First-principles data

With DFT-PBEsol, we obtain for a (10$\bar{1}$1) slab of Pd$_7$Ag$_2$ in P$\bar{3}$1m (10.6 Å slab) a surface energy of 1.8 J/m².

With HSE03, we obtain for V$_2$MoAu in P4/nmm a density of electronic states g(E) within roughly 0.2 eV on either side of the Fermi level of 0.643 states/eV per atom.